r²SCAN+rVV10 shifted to the HSE06 gap run on C₁₁H₁₂Cl₃NO₃ [P1̄, No. 2] finished: index of refraction at 21° to the b-axis for a wavelength of 589 nm = 1.64, refractive index n for 589 nm light polarised at 23° to the c axis = 1.71, n(589 nm) at 14° from the a axis = 1.76
r2SCAN run on MgZn2-type Au₂K finished: unscreened plasma energy of the conduction electrons = 4.86 eV, minimum principal-axis bare plasma energy ħω_p,min = 4.79 eV, Q_LSP (−ε′/ε″) at 633 nm = 0.02, absorptance averaged over the solar spectrum in the opaque limit = 47 %, VLT (10 nm film) = 42 %, spectral width of the hyperbolic regime = 0.00 eV
r2SCAN run on CsCuInO₁₈P₆ [P1̄, No. 2] finished: cell volume per atom = 14.7 Å3/atom
r2SCAN run on La3Zn9Ga2 [Immm] finished: C44 = 39.3 GPa, C55 = 31.9 GPa, C66 = 42.1 GPa
r2SCAN run on Bi₂Mg₆NP [Fm3̄m, No. 225] finished: 6s-projected electron count per Bi site in the occupied bands = 1.9, DOS-weighted average of E − E_VBM over occupied Bi 6s states = -10.42 eV, 6p-projected electron count per Bi site in the occupied bands = 4.9, DOS-weighted average of E − E_VBM over occupied Bi 6p states = -1.89 eV, 3p-projected electron count per P site in the occupied bands = 5.0, DOS-weighted average of E − E_VBM over occupied P 3p states = -2.97 eV
r2SCAN run on LaNi₂Sb₂ [C2/m, No. 12] finished: abs(CQ) for Ni = 6.12 MHz, highest-frequency Ni NQR line = 3.39 MHz, antimony electric field gradient (Vzz) = 24.0 ×10²¹ V/m², antimony electric field gradient (EFG) asymmetry parameter = 0.05, abs(CQ) for Sb = 316 MHz, highest-frequency Sb NQR line = 94.6 MHz
r2SCAN run on BaBr₂O₆ [C2/c, No. 15] finished: hole eff. mass (2° from c) = 2.8 m₀, effective hole mass parallel to b = 23 m₀, valence-band hole effective mass at an angle of 2° to the reciprocal axis a* = 24 m₀
r2SCAN run on CoSn₂ [I4/mcm, No. 140] finished: σ_abs/V for a small spherical nanoparticle in water at λ = 400–700 nm = 8.7 μm²/μm³, σ_abs/V for a small spherical nanoparticle in water at λ = 700–1350 nm = 3.8 μm²/μm³